{"formula": "Ti₈Si₅Ge₃", "sg": "P2/m", "case": "+1.5% biaxial strain parallel to (001)", "xc": "DFT (PBEsol)", "atomic volume [Å^3/atom]": 14.9}